Calculated properties

Within r2SCAN meta-GGA, NaNbF6 [R-3] is found to have a modulus of the niobium nuclear quadrupole coupling e²Qq/h of 1.06 MHz, a highest Nb NQR frequency of 0.177 MHz, an electric field gradient V_zz at F of 4.10 ×10²¹ V/m² and an EFG asymmetry parameter η at the F site of 0.03.

AgCuGa2O4 [P-6m2] was studied in r2SCAN shifted to the HSE06 gap, where its refractive index at 589 nm (E ⊥ c) equals 2.30 and its refractive index along the c axis at 589 nm equals 2.12.

Within r2SCAN meta-GGA, Na3Cu2O4 [P21/c] is found to have a n(Cu 3d) per atom summed over filled states of 9.1, a centre of gravity of the occupied Cu 3d states with respect to the top of the valence band of -3.34 eV, a n(O 2p) per atom summed over filled states of 5.2 and a centre of gravity of the occupied O 2p states with respect to the top of the valence band of -3.32 eV.

Within r2SCAN meta-GGA, BaCaSi2 [Pmc21] is found to have a CIE 1976 lightness of 68, a colour parameter a* of 9, a colour coordinate b* of -5 and a C*_ab of 10.

MoCrNiRh [Pmmm] was studied in r2SCAN meta-GGA, where its mean imaginary dielectric constant ε₂ due to interband transitions at wavelengths of 800 to 2500 nm equals 48.

Within r2SCAN+rVV10, Cs2U2Te5 [Cmce] is found to have a volume per atom of 37 A^3/atom.

BiInRuO6 [P-31c] was studied in r2SCAN meta-GGA, where its K equals 103 GPa.

Within r2SCAN meta-GGA, Sc4AsPTe2 [P2/m] is found to have a Sc 3d partial density of states at the Fermi level per eV per Sc atom of 0.80, an As 4s partial density of states at the Fermi level per eV per As atom of 0.004, an As 4p partial density of states at the Fermi level per eV per As atom of 0.057, a P 3p partial density of states at the Fermi level per eV per P atom of 0.049, a Te 5s partial density of states at the Fermi level per eV per Te atom of 0.004 and a Te 5p partial density of states at the Fermi level per eV per Te atom of 0.082.

Within r2SCAN meta-GGA, Y2Ru3Ge [R-3m] is found to have an Y 4d partial density of states at the Fermi level per eV per Y atom of 0.46, a Ru 4d partial density of states at the Fermi level per eV per Ru atom of 0.84, a Ge 4s partial density of states at the Fermi level per eV per Ge atom of 0.036 and a Ge 4p partial density of states at the Fermi level per eV per Ge atom of 0.29.

Within r2SCAN+rVV10, Sr3SbP [P21/c] is found to have a valence-band separation E_v1 − E_v2 of 0.07 eV.

Nb5W4Rh [P4/mmm] was studied in r2SCAN meta-GGA, where its interband contribution to ε_2 at 0.5 eV equals 131, its interband contribution to ε_2 at 0.75 eV equals 84, its interband contribution to ε_2 at 1 eV equals 60, its interband contribution to ε_2 at 1.25 eV equals 50, its interband contribution to ε_2 at 1.5 eV equals 38 and its interband contribution to ε_2 at 2 eV equals 23.

Within r2SCAN+U, Tl2AgCu2F7 [I4/mmm] is found to have an absolute value of the spin moment μ_S at the Cu site (SOC included) of 0.79 μ_B.

Hf2NbBi [P4/mmm] was studied in r2SCAN meta-GGA, where its average net Bader charge per Hf atom equals 0.77 e, its average net Bader charge per Nb atom equals -0.35 e and its average net Bader charge per Bi atom equals -1.19 e.

Within r2SCAN meta-GGA, Rb2BaTa2O7 [I4/mmm] is found to have an average electron effective mass of 0.48 m_e.

Within r2SCAN+rVV10, NaAtBr2 [R-3m] is found to have a volume per atom of 36 A^3/atom.

Ni4Pd5Ag [P4/mmm] was studied in r2SCAN meta-GGA, where its interband contribution to ε_2 at 0.5 eV equals 78, its interband contribution to ε_2 at 0.75 eV equals 42, its interband contribution to ε_2 at 1 eV equals 33, its interband contribution to ε_2 at 1.25 eV equals 32, its interband contribution to ε_2 at 1.5 eV equals 25 and its interband contribution to ε_2 at 2 eV equals 17.